Simulation summary

With r2SCAN, we obtain for tetragonal Sc2Hf2O5Se2 (space group I4/mmm) (under 4 GPa pressure) a mh* (harmonic average over directions) of 0.522 m₀.